[Zr(C7H5O2)(OH)3(H2O)2] species in an aqueous medium, distorted octahedral, singlet, ligand bound by 1 carboxyl O; ligand, in any protonation state: benzoate | B3LYP-D4/C-PCM with no outer waters | Zr–O(carboxyl) distance 2.162 Å | minimum Zr–OH bond distance 1.989 Å | d_max(Zr–OH) 2.005 Å | distance from Zr to the nearest coordinated water oxygen 2.300 Å | d_max(Zr–OH2) 2.371 Å